Simulation summary

[r2SCAN on HSE06 geometries] diamond (C), iron at a substitutional site, charge -1, spin 1/2, about C3v symmetry, nucleus: C with 4 C at 1.49 to 1.55 Å, 2.64 Å from the atom with the most spin, mean of 3 alike (remark: in a test radical the isotropic part was over 25% off the all-electron value): isotropic ¹³C hyperfine coupling a = 17.6 MHz, axial ¹³C hyperfine coupling b (A∥ = a + 2b) = 1.86 MHz
[DFT-HSE06] 4H-SiC, gallium-fluorine pair (Ga_Si–Fᵢ), 4H polytype, charge -1, spin 1/2, on the hexagonal site of Si, about C1 symmetry, nucleus: C with 4 Si at 1.88 to 1.89 Å, 2.81 Å from the atom with the most spin (remark: this charge is never the stable one): isotropic ¹³C hyperfine coupling a = 22.2 MHz, axial ¹³C hyperfine coupling b (A∥ = a + 2b) = 5.60 MHz, net spin on the atom (in its Voronoi cell) = 0.052 electrons, net s spin on the atom (in its PAW sphere) = 0.004 electrons, net p spin on the atom (in its PAW sphere) = 0.029 electrons